Relaxed structures from a DFT study of an adlayer of acac on Al/Cu-terminated η2-CuAl(001) (axes b < c < a)

They can include metastable forms and reference structures, such as a clean host or a free molecule. Learned potentials proposed many of the starting structures, and made any amorphous part.

A slab (Al60C10Cu55H14O4), relaxed in rev-vdW-DF2 with the first 80 atoms held:
143
Lattice="11.861 0 0 -5.7262 10.3872 0 0 0 30" pbc="T T F"
Al 3.222 1.439 6
Cu 5.719 1.651 6.026
Al -0.295 3.516 6
Cu 2.202 3.728 6.026
Al 8.048 5.594 6
Cu -1.315 5.806 6.026
Al 4.531 7.671 6
Cu 7.028 7.883 6.026
Al 1.013 9.749 6
Cu 3.511 9.961 6.026
Al 8.217 1.863 6.053
Al 4.699 3.94 6.053
Al 1.182 6.018 6.053
Al -2.335 8.095 6.053
Al 6.008 10.173 6.053
Cu 1.074 1.818 7.314
Cu 9.417 3.895 7.314
Cu 5.9 5.973 7.314
Cu 2.382 8.05 7.314
Cu -1.135 10.128 7.314
Cu 10.333 1.429 7.399
Cu 6.815 3.507 7.399
Cu 3.298 5.584 7.399
Cu -0.219 7.662 7.399
Cu -3.737 9.739 7.399
Al 5.745 1.694 8.638
Al 2.228 3.772 8.638
Al -1.29 5.849 8.638
Al 7.054 7.926 8.638
Al 3.536 10.004 8.638
Al 2.954 0.985 8.86
Al -0.563 3.063 8.86
Al 7.78 5.14 8.86
Al 4.263 7.217 8.86
Al 0.745 9.295 8.86
Al 0.163 0.276 9.083
Al 8.507 2.353 9.083
Al 4.989 4.431 9.083
Al 1.472 6.508 9.083
Al -2.046 8.586 9.083
Cu 7.436 0.541 10.321
Cu 3.919 2.618 10.321
Cu 0.401 4.696 10.321
Cu -3.116 6.773 10.321
Cu 5.227 8.851 10.321
Cu 4.834 0.152 10.406
Cu 1.317 2.229 10.406
Cu -2.201 4.307 10.406
Cu 6.143 6.384 10.406
Cu 2.625 8.462 10.406
Al 9.552 0.107 11.668
Cu 0.189 0.319 11.694
Al 2.686 0.531 11.72
Al 6.035 2.185 11.668
Cu 8.532 2.397 11.694
Al -0.832 2.608 11.72
Al 2.517 4.262 11.668
Cu 5.015 4.474 11.694
Al 7.512 4.686 11.72
Al -1 6.34 11.668
Cu 1.497 6.551 11.694
Al 3.995 6.763 11.72
Al -4.518 8.417 11.668
Cu -2.02 8.629 11.694
Al 0.477 8.841 11.72
Cu 7.404 0.486 12.982
Cu 3.886 2.564 12.982
Cu 0.369 4.641 12.982
Cu -3.148 6.718 12.982
Cu 5.195 8.796 12.982
Cu 4.802 0.097 13.067
Cu 1.284 2.175 13.067
Cu -2.233 4.252 13.067
Cu 6.111 6.33 13.067
Cu 2.593 8.407 13.067
Al 0.214 0.362 14.305
Al 8.557 2.44 14.305
Al 5.04 4.517 14.305
Al 1.523 6.595 14.305
Al -1.995 8.672 14.305
Al 5.784 1.763 14.525
Al 2.261 3.85 14.525
Al -1.262 5.876 14.588
Al 7.063 7.975 14.583
Al 3.587 10.052 14.562
Al 2.984 1.031 14.739
Al -0.515 3.088 14.732
Al 7.78 5.147 14.666
Al 4.282 7.255 14.723
Al 0.746 9.343 14.715
Cu 7.704 0.945 16.124
Cu 10.209 1.327 16.063
Cu 6.763 3.331 16.074
Cu 3.228 5.442 16.056
Cu -2.87 7.199 16.096
Cu -0.327 7.551 16.056
Cu -3.791 9.599 16.065
Cu 4.183 3.058 16.17
Cu 0.632 5.191 16.227
Cu 5.511 9.3 16.234
Al 1.946 7.291 17.044
Al 0.565 1.033 17.052
Al 5.458 5.165 17.098
Cu 7.892 5.26 17.095
Cu 3.04 1.142 17.233
Cu -0.526 3.275 17.209
Cu 4.412 7.37 17.202
Cu 0.825 9.451 17.2
Al 5.509 1.266 17.274
Al 1.975 3.403 17.288
Al -1.675 9.22 17.383
Al 8.855 2.98 17.472
Al -1.549 5.56 17.543
Al 6.934 7.579 17.539
Al 3.356 9.684 17.513
O 8.608 2.416 19.175
O -1.535 6.329 19.208
O -4.27 7.918 19.216
O 3.528 10.147 19.226
C -1.169 7.507 19.629
C -3.422 8.818 19.631
H 0.841 0.005 19.657
H 0.918 6.999 19.664
C -2.002 8.665 19.657
H -1.499 9.529 20.103
C 0.192 7.582 20.256
C -4.022 10.045 20.25
H 2.423 0.481 20.357
C 9 2.414 20.4
H 0.556 8.612 20.369
C 3.815 10.365 20.456
H -2.182 4.421 20.63
H 5.067 8.652 20.725
C 9.44 1.247 21.047
H 7.975 4.186 21.011
C 8.971 3.728 21.119
H 0.144 7.105 21.254
H 3.412 8.45 21.307
C 4.248 9.167 21.253
H -4.413 9.78 21.251
H 9.714 1.331 22.097
H 9.227 3.634 22.181
H 4.563 9.429 22.271

A slab (Al60C10Cu55H14O4), relaxed in rev-vdW-DF2 with the first 80 atoms held:
143
Lattice="11.861 0 0 -5.7262 10.3872 0 0 0 30" pbc="T T F"
Al 3.222 1.439 6
Cu 5.719 1.651 6.026
Al -0.295 3.516 6
Cu 2.202 3.728 6.026
Al 8.048 5.594 6
Cu -1.315 5.806 6.026
Al 4.531 7.671 6
Cu 7.028 7.883 6.026
Al 1.013 9.749 6
Cu 3.511 9.961 6.026
Al 8.217 1.863 6.053
Al 4.699 3.94 6.053
Al 1.182 6.018 6.053
Al -2.335 8.095 6.053
Al 6.008 10.173 6.053
Cu 1.074 1.818 7.314
Cu 9.417 3.895 7.314
Cu 5.9 5.973 7.314
Cu 2.382 8.05 7.314
Cu -1.135 10.128 7.314
Cu 10.333 1.429 7.399
Cu 6.815 3.507 7.399
Cu 3.298 5.584 7.399
Cu -0.219 7.662 7.399
Cu -3.737 9.739 7.399
Al 5.745 1.694 8.638
Al 2.228 3.772 8.638
Al -1.29 5.849 8.638
Al 7.054 7.926 8.638
Al 3.536 10.004 8.638
Al 2.954 0.985 8.86
Al -0.563 3.063 8.86
Al 7.78 5.14 8.86
Al 4.263 7.217 8.86
Al 0.745 9.295 8.86
Al 0.163 0.276 9.083
Al 8.507 2.353 9.083
Al 4.989 4.431 9.083
Al 1.472 6.508 9.083
Al -2.046 8.586 9.083
Cu 7.436 0.541 10.321
Cu 3.919 2.618 10.321
Cu 0.401 4.696 10.321
Cu -3.116 6.773 10.321
Cu 5.227 8.851 10.321
Cu 4.834 0.152 10.406
Cu 1.317 2.229 10.406
Cu -2.201 4.307 10.406
Cu 6.143 6.384 10.406
Cu 2.625 8.462 10.406
Al 9.552 0.107 11.668
Cu 0.189 0.319 11.694
Al 2.686 0.531 11.72
Al 6.035 2.185 11.668
Cu 8.532 2.397 11.694
Al -0.832 2.608 11.72
Al 2.517 4.262 11.668
Cu 5.015 4.474 11.694
Al 7.512 4.686 11.72
Al -1 6.34 11.668
Cu 1.497 6.551 11.694
Al 3.995 6.763 11.72
Al -4.518 8.417 11.668
Cu -2.02 8.629 11.694
Al 0.477 8.841 11.72
Cu 7.404 0.486 12.982
Cu 3.886 2.564 12.982
Cu 0.369 4.641 12.982
Cu -3.148 6.718 12.982
Cu 5.195 8.796 12.982
Cu 4.802 0.097 13.067
Cu 1.284 2.175 13.067
Cu -2.233 4.252 13.067
Cu 6.111 6.33 13.067
Cu 2.593 8.407 13.067
Al 0.214 0.362 14.305
Al 8.557 2.44 14.305
Al 5.04 4.517 14.305
Al 1.523 6.595 14.305
Al -1.995 8.672 14.305
Al -1.244 5.928 14.53
Al 5.791 1.727 14.588
Al 2.235 3.81 14.579
Al 7.083 7.952 14.579
Al 3.542 10.06 14.589
Al 2.966 0.996 14.663
Al -0.56 3.117 14.731
Al 7.826 5.169 14.732
Al 4.267 7.234 14.664
Al 0.775 9.345 14.752
Cu 3.24 5.428 16.044
Cu -3.847 9.613 16.044
Cu 10.297 1.278 16.073
Cu 4.165 3.046 16.095
Cu 6.699 3.403 16.073
Cu -0.294 7.536 16.062
Cu 5.481 9.274 16.096
Cu 0.709 5.14 16.221
Cu -2.877 7.258 16.221
Cu 7.719 1.022 16.288
Al 8.961 3.124 17.011
Al 1.948 7.312 17.038
Al -1.573 9.392 17.036
Cu 3.015 1.144 17.099
Cu 4.369 7.349 17.101
Cu -0.42 3.214 17.215
Cu 7.842 5.339 17.215
Al -1.507 5.483 17.302
Cu 0.87 9.507 17.255
Al 0.572 0.928 17.384
Al 5.361 5.104 17.384
Al 2.074 3.392 17.53
Al 6.793 7.607 17.529
Al 5.505 1.446 17.564
Al 3.437 9.68 17.568
O 5.364 2.228 19.219
O 2.659 3.805 19.214
O 6.856 8.321 19.214
O 4.174 9.96 19.225
H 9.568 2.192 19.531
H 7.823 3.074 19.54
C 5.726 3.405 19.648
C 3.486 4.715 19.631
H 1.99 6.252 19.642
H -2.533 8.9 19.625
C -4.597 9.484 19.626
C 0.325 0.273 19.667
C 10.769 0.441 19.663
C 4.904 4.571 19.664
H 0.847 1.12 20.12
H 5.403 5.433 20.117
C 2.874 5.947 20.227
C -3.219 9.534 20.212
H 2.911 0.166 20.277
C 10.202 1.678 20.276
C 7.088 3.487 20.251
H 3.578 6.785 20.299
H 7.386 4.509 20.52
H -0.894 2.381 20.629
H 9.539 1.394 21.111
H 7.121 2.841 21.146
H 2.506 5.701 21.241
H -3.252 9.098 21.227

A slab (Al60C15Cu55H21O6), relaxed in rev-vdW-DF2 with the first 80 atoms held:
157
Lattice="11.861 0 0 -5.7262 10.3872 0 0 0 30" pbc="T T F"
Al 3.222 1.439 6
Cu 5.719 1.651 6.026
Al -0.295 3.516 6
Cu 2.202 3.728 6.026
Al 8.048 5.594 6
Cu -1.315 5.806 6.026
Al 4.531 7.671 6
Cu 7.028 7.883 6.026
Al 1.013 9.749 6
Cu 3.511 9.961 6.026
Al 8.217 1.863 6.053
Al 4.699 3.94 6.053
Al 1.182 6.018 6.053
Al -2.335 8.095 6.053
Al 6.008 10.173 6.053
Cu 1.074 1.818 7.314
Cu 9.417 3.895 7.314
Cu 5.9 5.973 7.314
Cu 2.382 8.05 7.314
Cu -1.135 10.128 7.314
Cu 10.333 1.429 7.399
Cu 6.815 3.507 7.399
Cu 3.298 5.584 7.399
Cu -0.219 7.662 7.399
Cu -3.737 9.739 7.399
Al 5.745 1.694 8.638
Al 2.228 3.772 8.638
Al -1.29 5.849 8.638
Al 7.054 7.926 8.638
Al 3.536 10.004 8.638
Al 2.954 0.985 8.86
Al -0.563 3.063 8.86
Al 7.78 5.14 8.86
Al 4.263 7.217 8.86
Al 0.745 9.295 8.86
Al 0.163 0.276 9.083
Al 8.507 2.353 9.083
Al 4.989 4.431 9.083
Al 1.472 6.508 9.083
Al -2.046 8.586 9.083
Cu 7.436 0.541 10.321
Cu 3.919 2.618 10.321
Cu 0.401 4.696 10.321
Cu -3.116 6.773 10.321
Cu 5.227 8.851 10.321
Cu 4.834 0.152 10.406
Cu 1.317 2.229 10.406
Cu -2.201 4.307 10.406
Cu 6.143 6.384 10.406
Cu 2.625 8.462 10.406
Al 9.552 0.107 11.668
Cu 0.189 0.319 11.694
Al 2.686 0.531 11.72
Al 6.035 2.185 11.668
Cu 8.532 2.397 11.694
Al -0.832 2.608 11.72
Al 2.517 4.262 11.668
Cu 5.015 4.474 11.694
Al 7.512 4.686 11.72
Al -1 6.34 11.668
Cu 1.497 6.551 11.694
Al 3.995 6.763 11.72
Al -4.518 8.417 11.668
Cu -2.02 8.629 11.694
Al 0.477 8.841 11.72
Cu 7.404 0.486 12.982
Cu 3.886 2.564 12.982
Cu 0.369 4.641 12.982
Cu -3.148 6.718 12.982
Cu 5.195 8.796 12.982
Cu 4.802 0.097 13.067
Cu 1.284 2.175 13.067
Cu -2.233 4.252 13.067
Cu 6.111 6.33 13.067
Cu 2.593 8.407 13.067
Al 0.214 0.362 14.305
Al 8.557 2.44 14.305
Al 5.04 4.517 14.305
Al 1.523 6.595 14.305
Al -1.995 8.672 14.305
Al 5.791 1.777 14.511
Al 2.26 3.838 14.526
Al -1.274 5.884 14.587
Al 7.087 7.978 14.561
Al 3.574 10.061 14.552
Al 2.979 1.009 14.707
Al -0.529 3.076 14.704
Al 7.782 5.16 14.691
Al 4.271 7.247 14.702
Al 0.743 9.341 14.714
Cu 7.708 0.94 16.119
Cu 10.251 1.293 16.077
Cu 6.772 3.334 16.079
Cu 3.213 5.441 16.054
Cu -0.336 7.552 16.054
Cu 5.48 9.27 16.128
Cu -3.816 9.602 16.066
Cu 4.184 3.064 16.16
Cu 0.631 5.16 16.177
Cu -2.879 7.205 16.15
Al 5.463 5.186 17.063
Cu 7.903 5.269 17.143
Al 1.914 7.27 17.071
Cu 3.024 1.136 17.162
Al 5.481 1.228 17.211
Cu -0.509 3.229 17.163
Al 1.942 3.337 17.239
Cu 4.375 7.369 17.168
Cu 0.83 9.438 17.193
Al 0.502 0.879 17.385
Al -1.732 9.166 17.448
Al 8.884 2.966 17.454
Al -1.512 5.511 17.52
Al 6.889 7.636 17.537
Al 3.382 9.701 17.505
O 0.406 0.194 19.043
O 8.656 2.28 19.125
O -1.288 6.27 19.147
O -1.967 8.968 19.238
O 7.08 7.891 19.299
O 3.59 9.977 19.286
H 6.251 3.351 19.695
H 0.998 5.138 19.939
C 7.864 2.018 20.106
C -0.59 6.536 20.195
C 0.3 0.201 20.318
C -1.378 8.903 20.381
C 2.92 10.05 20.389
H -0.98 1.894 20.503
C 6.925 3.106 20.537
C 7.015 8.17 20.55
H 2.49 7.987 20.65
H 4.701 0.593 20.654
H 7.497 4.024 20.746
C 0.286 5.443 20.729
C 7.902 0.785 20.778
H 0.738 2.239 20.756
C -0.664 7.783 20.836
H -0.325 4.553 20.95
C -0.059 1.504 20.968
C -5.18 9.43 21.073
H -3.575 6.587 21.206
C 2.944 8.809 21.232
C -1.475 10.144 21.219
H 6.553 6.232 21.32
H 3.19 0.009 21.369
H 6.327 2.826 21.413
H 3.989 8.523 21.425
C 7.309 7.02 21.474
H 0.84 5.745 21.627
H 7.303 0.693 21.684
H -0.138 7.884 21.785
H -0.195 1.414 22.053
H 2.406 8.929 22.181
H -5.241 9.516 22.158
H -0.977 10.041 22.192
H 7.314 7.317 22.531

A slab (Al60C15Cu55H21O6), relaxed in rev-vdW-DF2 with the first 80 atoms held:
157
Lattice="11.861 0 0 -5.7262 10.3872 0 0 0 30" pbc="T T F"
Al 3.222 1.439 6
Cu 5.719 1.651 6.026
Al -0.295 3.516 6
Cu 2.202 3.728 6.026
Al 8.048 5.594 6
Cu -1.315 5.806 6.026
Al 4.531 7.671 6
Cu 7.028 7.883 6.026
Al 1.013 9.749 6
Cu 3.511 9.961 6.026
Al 8.217 1.863 6.053
Al 4.699 3.94 6.053
Al 1.182 6.018 6.053
Al -2.335 8.095 6.053
Al 6.008 10.173 6.053
Cu 1.074 1.818 7.314
Cu 9.417 3.895 7.314
Cu 5.9 5.973 7.314
Cu 2.382 8.05 7.314
Cu -1.135 10.128 7.314
Cu 10.333 1.429 7.399
Cu 6.815 3.507 7.399
Cu 3.298 5.584 7.399
Cu -0.219 7.662 7.399
Cu -3.737 9.739 7.399
Al 5.745 1.694 8.638
Al 2.228 3.772 8.638
Al -1.29 5.849 8.638
Al 7.054 7.926 8.638
Al 3.536 10.004 8.638
Al 2.954 0.985 8.86
Al -0.563 3.063 8.86
Al 7.78 5.14 8.86
Al 4.263 7.217 8.86
Al 0.745 9.295 8.86
Al 0.163 0.276 9.083
Al 8.507 2.353 9.083
Al 4.989 4.431 9.083
Al 1.472 6.508 9.083
Al -2.046 8.586 9.083
Cu 7.436 0.541 10.321
Cu 3.919 2.618 10.321
Cu 0.401 4.696 10.321
Cu -3.116 6.773 10.321
Cu 5.227 8.851 10.321
Cu 4.834 0.152 10.406
Cu 1.317 2.229 10.406
Cu -2.201 4.307 10.406
Cu 6.143 6.384 10.406
Cu 2.625 8.462 10.406
Al 9.552 0.107 11.668
Cu 0.189 0.319 11.694
Al 2.686 0.531 11.72
Al 6.035 2.185 11.668
Cu 8.532 2.397 11.694
Al -0.832 2.608 11.72
Al 2.517 4.262 11.668
Cu 5.015 4.474 11.694
Al 7.512 4.686 11.72
Al -1 6.34 11.668
Cu 1.497 6.551 11.694
Al 3.995 6.763 11.72
Al -4.518 8.417 11.668
Cu -2.02 8.629 11.694
Al 0.477 8.841 11.72
Cu 7.404 0.486 12.982
Cu 3.886 2.564 12.982
Cu 0.369 4.641 12.982
Cu -3.148 6.718 12.982
Cu 5.195 8.796 12.982
Cu 4.802 0.097 13.067
Cu 1.284 2.175 13.067
Cu -2.233 4.252 13.067
Cu 6.111 6.33 13.067
Cu 2.593 8.407 13.067
Al 0.214 0.362 14.305
Al 8.557 2.44 14.305
Al 5.04 4.517 14.305
Al 1.523 6.595 14.305
Al -1.995 8.672 14.305
Al 7.1 8.009 14.512
Al 3.569 10.071 14.525
Al 5.761 1.729 14.587
Al 2.261 3.823 14.561
Al -1.252 5.906 14.552
Al 2.956 1.005 14.692
Al -0.555 3.092 14.702
Al 7.779 5.186 14.715
Al 4.287 7.242 14.707
Al 0.78 9.309 14.703
Cu 10.249 1.285 16.054
Cu 6.7 3.398 16.054
Cu 0.655 5.115 16.129
Cu 3.22 5.447 16.066
Cu -2.842 7.172 16.121
Cu -0.3 7.525 16.076
Cu -3.779 9.566 16.08
Cu 7.668 1.006 16.177
Cu 4.157 3.05 16.151
Cu 5.494 9.296 16.16
Al 0.639 1.031 17.064
Cu 3.079 1.114 17.145
Al 8.952 3.117 17.069
Cu -0.449 3.214 17.168
Cu 7.867 5.284 17.194
Cu 4.334 7.368 17.162
Al 6.792 7.461 17.213
Cu 0.802 9.462 17.161
Al 3.252 9.568 17.237
Al 5.304 5.011 17.448
Al 1.811 7.111 17.386
Al 5.525 1.358 17.522
Al 2.064 3.48 17.536
Al -1.442 5.547 17.507
Al -1.665 9.199 17.453
O 1.714 6.438 19.048
O 5.756 2.116 19.15
O -1.884 8.512 19.123
O 5.074 4.817 19.24
O 2.257 3.75 19.295
O -1.226 5.821 19.287
H -4.275 9.592 19.726
H 8.072 1.007 19.895
C -2.661 8.256 20.118
C 6.477 2.392 20.18
C 1.635 6.446 20.325
C 5.685 4.757 20.373
C -1.877 5.901 20.401
C 2.221 4.028 20.546
H 0.36 8.139 20.535
H 6.054 6.832 20.634
C -3.591 9.347 20.559
C 7.372 1.306 20.698
H 9.572 3.836 20.679
C 6.411 3.641 20.817
C -2.613 7.026 20.796
H 2.082 8.483 20.753
H -3.014 10.264 20.758
H 6.774 0.411 20.931
C 1.289 7.749 20.981
C 1.897 5.288 21.075
H 3.509 2.448 21.177
C 5.604 6.001 21.207
H 1.78 2.089 21.325
C -1.836 4.666 21.251
H -0.787 4.39 21.437
H 4.545 6.261 21.366
H -4.177 9.072 21.444
C 2.537 2.879 21.464
H 7.941 1.614 21.585
H -3.197 6.94 21.712
H 6.957 3.747 21.755
H 1.175 7.659 22.069
H -2.365 4.789 22.205
H 1.859 5.375 22.161
H 6.111 5.9 22.175
H 2.561 3.175 22.52

A slab (Al60C15Cu55H21O6), relaxed in rev-vdW-DF2 with the first 80 atoms held:
157
Lattice="11.861 0 0 -5.7262 10.3872 0 0 0 30" pbc="T T F"
Al 3.222 1.439 6
Cu 5.719 1.651 6.026
Al -0.295 3.516 6
Cu 2.202 3.728 6.026
Al 8.048 5.594 6
Cu -1.315 5.806 6.026
Al 4.531 7.671 6
Cu 7.028 7.883 6.026
Al 1.013 9.749 6
Cu 3.511 9.961 6.026
Al 8.217 1.863 6.053
Al 4.699 3.94 6.053
Al 1.182 6.018 6.053
Al -2.335 8.095 6.053
Al 6.008 10.173 6.053
Cu 1.074 1.818 7.314
Cu 9.417 3.895 7.314
Cu 5.9 5.973 7.314
Cu 2.382 8.05 7.314
Cu -1.135 10.128 7.314
Cu 10.333 1.429 7.399
Cu 6.815 3.507 7.399
Cu 3.298 5.584 7.399
Cu -0.219 7.662 7.399
Cu -3.737 9.739 7.399
Al 5.745 1.694 8.638
Al 2.228 3.772 8.638
Al -1.29 5.849 8.638
Al 7.054 7.926 8.638
Al 3.536 10.004 8.638
Al 2.954 0.985 8.86
Al -0.563 3.063 8.86
Al 7.78 5.14 8.86
Al 4.263 7.217 8.86
Al 0.745 9.295 8.86
Al 0.163 0.276 9.083
Al 8.507 2.353 9.083
Al 4.989 4.431 9.083
Al 1.472 6.508 9.083
Al -2.046 8.586 9.083
Cu 7.436 0.541 10.321
Cu 3.919 2.618 10.321
Cu 0.401 4.696 10.321
Cu -3.116 6.773 10.321
Cu 5.227 8.851 10.321
Cu 4.834 0.152 10.406
Cu 1.317 2.229 10.406
Cu -2.201 4.307 10.406
Cu 6.143 6.384 10.406
Cu 2.625 8.462 10.406
Al 9.552 0.107 11.668
Cu 0.189 0.319 11.694
Al 2.686 0.531 11.72
Al 6.035 2.185 11.668
Cu 8.532 2.397 11.694
Al -0.832 2.608 11.72
Al 2.517 4.262 11.668
Cu 5.015 4.474 11.694
Al 7.512 4.686 11.72
Al -1 6.34 11.668
Cu 1.497 6.551 11.694
Al 3.995 6.763 11.72
Al -4.518 8.417 11.668
Cu -2.02 8.629 11.694
Al 0.477 8.841 11.72
Cu 7.404 0.486 12.982
Cu 3.886 2.564 12.982
Cu 0.369 4.641 12.982
Cu -3.148 6.718 12.982
Cu 5.195 8.796 12.982
Cu 4.802 0.097 13.067
Cu 1.284 2.175 13.067
Cu -2.233 4.252 13.067
Cu 6.111 6.33 13.067
Cu 2.593 8.407 13.067
Al 0.214 0.362 14.305
Al 8.557 2.44 14.305
Al 5.04 4.517 14.305
Al 1.523 6.595 14.305
Al -1.995 8.672 14.305
Al 7.1 8.009 14.512
Al 3.569 10.07 14.526
Al 5.761 1.729 14.587
Al 2.261 3.823 14.562
Al -1.252 5.906 14.552
Al 2.956 1.005 14.692
Al -0.555 3.092 14.702
Al 7.779 5.186 14.715
Al 4.287 7.242 14.707
Al 0.779 9.309 14.703
Cu 10.249 1.286 16.054
Cu 6.7 3.398 16.054
Cu 0.655 5.115 16.129
Cu 3.22 5.447 16.066
Cu -2.842 7.173 16.12
Cu -0.3 7.525 16.075
Cu -3.779 9.566 16.08
Cu 7.668 1.006 16.177
Cu 4.157 3.05 16.151
Cu 5.494 9.296 16.16
Al 0.639 1.031 17.065
Cu 3.079 1.114 17.145
Al 8.951 3.116 17.07
Cu -0.45 3.214 17.168
Cu 7.867 5.285 17.193
Cu 4.334 7.368 17.162
Al 6.793 7.462 17.214
Cu 0.802 9.462 17.161
Al 3.253 9.569 17.238
Al 5.305 5.012 17.447
Al 1.811 7.112 17.384
Al 5.525 1.358 17.522
Al 2.064 3.481 17.537
Al -1.442 5.546 17.506
Al -1.665 9.199 17.452
O 1.714 6.434 19.044
O -1.881 8.511 19.122
O 5.753 2.111 19.151
O 5.077 4.811 19.238
O 2.256 3.746 19.297
O -1.229 5.821 19.286
H -4.262 9.604 19.741
H 8.039 0.973 19.928
C -2.652 8.26 20.122
C 6.462 2.382 20.191
C 1.635 6.445 20.321
C 5.683 4.752 20.373
C -1.878 5.901 20.4
C 2.219 4.028 20.548
H 0.362 8.141 20.526
H 6.067 6.826 20.628
C -3.571 9.357 20.569
C 7.338 1.288 20.724
H 9.556 3.839 20.676
H 2.085 8.483 20.744
C 6.399 3.632 20.826
C -2.606 7.03 20.8
H -2.987 10.272 20.76
H 6.725 0.403 20.959
C 1.291 7.751 20.974
C 1.896 5.289 21.074
H 3.505 2.448 21.183
C -1.843 4.664 21.248
C 5.607 6.001 21.202
H 1.774 2.091 21.332
H -0.795 4.378 21.429
H 4.549 6.269 21.354
C 2.533 2.881 21.469
H -4.152 9.087 21.46
H 7.904 1.594 21.613
H -3.187 6.946 21.719
H 6.937 3.737 21.768
H 1.176 7.663 22.062
H -2.367 4.788 22.204
H 1.857 5.378 22.16
H 6.108 5.899 22.173
H 2.559 3.18 22.524

A slab (Al60C20Cu55H28O8), relaxed in rev-vdW-DF2 with the first 80 atoms held:
171
Lattice="11.861 0 0 -5.7262 10.3872 0 0 0 30" pbc="T T F"
Al 3.222 1.439 6
Cu 5.719 1.651 6.026
Al -0.295 3.516 6
Cu 2.202 3.728 6.026
Al 8.048 5.594 6
Cu -1.315 5.806 6.026
Al 4.531 7.671 6
Cu 7.028 7.883 6.026
Al 1.013 9.749 6
Cu 3.511 9.961 6.026
Al 8.217 1.863 6.053
Al 4.699 3.94 6.053
Al 1.182 6.018 6.053
Al -2.335 8.095 6.053
Al 6.008 10.173 6.053
Cu 1.074 1.818 7.314
Cu 9.417 3.895 7.314
Cu 5.9 5.973 7.314
Cu 2.382 8.05 7.314
Cu -1.135 10.128 7.314
Cu 10.333 1.429 7.399
Cu 6.815 3.507 7.399
Cu 3.298 5.584 7.399
Cu -0.219 7.662 7.399
Cu -3.737 9.739 7.399
Al 5.745 1.694 8.638
Al 2.228 3.772 8.638
Al -1.29 5.849 8.638
Al 7.054 7.926 8.638
Al 3.536 10.004 8.638
Al 2.954 0.985 8.86
Al -0.563 3.063 8.86
Al 7.78 5.14 8.86
Al 4.263 7.217 8.86
Al 0.745 9.295 8.86
Al 0.163 0.276 9.083
Al 8.507 2.353 9.083
Al 4.989 4.431 9.083
Al 1.472 6.508 9.083
Al -2.046 8.586 9.083
Cu 7.436 0.541 10.321
Cu 3.919 2.618 10.321
Cu 0.401 4.696 10.321
Cu -3.116 6.773 10.321
Cu 5.227 8.851 10.321
Cu 4.834 0.152 10.406
Cu 1.317 2.229 10.406
Cu -2.201 4.307 10.406
Cu 6.143 6.384 10.406
Cu 2.625 8.462 10.406
Al 9.552 0.107 11.668
Cu 0.189 0.319 11.694
Al 2.686 0.531 11.72
Al 6.035 2.185 11.668
Cu 8.532 2.397 11.694
Al -0.832 2.608 11.72
Al 2.517 4.262 11.668
Cu 5.015 4.474 11.694
Al 7.512 4.686 11.72
Al -1 6.34 11.668
Cu 1.497 6.551 11.694
Al 3.995 6.763 11.72
Al -4.518 8.417 11.668
Cu -2.02 8.629 11.694
Al 0.477 8.841 11.72
Cu 7.404 0.486 12.982
Cu 3.886 2.564 12.982
Cu 0.369 4.641 12.982
Cu -3.148 6.718 12.982
Cu 5.195 8.796 12.982
Cu 4.802 0.097 13.067
Cu 1.284 2.175 13.067
Cu -2.233 4.252 13.067
Cu 6.111 6.33 13.067
Cu 2.593 8.407 13.067
Al 0.214 0.362 14.305
Al 8.557 2.44 14.305
Al 5.04 4.517 14.305
Al 1.523 6.595 14.305
Al -1.995 8.672 14.305
Al 2.27 3.845 14.513
Al 5.77 1.716 14.585
Al -1.275 5.902 14.567
Al 7.085 7.96 14.581
Al 3.559 10.064 14.556
Al 2.95 1.016 14.703
Al -0.534 3.078 14.69
Al 7.78 5.144 14.653
Al 4.268 7.236 14.683
Al 0.755 9.315 14.695
Cu 10.248 1.295 16.053
Cu 4.204 3.015 16.113
Cu 6.759 3.345 16.062
Cu 0.647 5.139 16.148
Cu 3.235 5.425 16.06
Cu -0.347 7.551 16.053
Cu 5.478 9.262 16.105
Cu -3.795 9.594 16.078
Cu 7.675 0.971 16.165
Cu -2.88 7.227 16.162
Cu -0.478 3.194 17.144
Cu 7.874 5.288 17.07
Al 1.901 7.281 17.051
Cu 4.361 7.367 17.137
Cu 3.121 1.093 17.164
Al 1.98 3.292 17.203
Cu 0.759 9.478 17.16
Al 5.402 5.084 17.314
Al 0.538 0.868 17.353
Al 8.876 2.975 17.449
Al -1.521 5.47 17.421
Al 3.336 9.675 17.454
Al 5.588 1.414 17.647
Al 6.845 7.588 17.552
Al -1.719 9.149 17.557
O 5.234 4.295 18.937
O 0.39 0.088 18.971
O 9.234 0.011 19.081
O -1.301 6.202 19.052
O 8.729 2.73 19.218
O 6.978 7.742 19.341
O -2.022 8.921 19.358
O 5.88 1.612 19.46
H 2.944 5.545 19.681
H 0.81 4.856 19.818
C 4.599 4.26 20.054
C -0.654 6.374 20.151
C 0.402 0.16 20.252
H 4.357 6.363 20.318
C 9.132 0.047 20.362
H -0.176 2.211 20.401
C 3.76 5.443 20.417
C 8.883 2.527 20.478
C -1.622 8.641 20.546
H 1.552 1.904 20.64
C 5.508 2.01 20.629
C 0.189 5.238 20.646
C 6.775 8.079 20.571
H 3.975 8.414 20.772
H 2.225 8.713 20.756
C 0.54 1.518 20.868
C 4.754 3.165 20.911
H -0.459 4.401 20.95
H 9.104 4.623 20.875
C -0.816 7.541 20.903
C 6.528 9.378 21.031
C 9.108 1.269 21.052
C 3.199 9.132 21.073
H 6.478 6.044 21.201
H 3.503 0.185 21.28
C 8.674 3.733 21.355
H 7.59 3.923 21.446
H 3.34 5.371 21.429
H 6.177 0.152 21.498
H 0.822 5.526 21.495
C 6.953 6.964 21.569
C -2.114 9.541 21.643
H 8.03 6.742 21.668
C 5.965 1.184 21.803
H 4.357 3.26 21.924
H -0.396 7.543 21.91
H -3.115 9.204 21.949
H 0.393 1.505 21.956
H 9.144 1.223 22.142
H 6.436 9.505 22.111
H 6.895 1.612 22.202
H 3.206 9.245 22.166
H 9.092 3.602 22.363
H -1.461 9.503 22.523
H 5.223 1.202 22.612
H 6.554 7.22 22.56
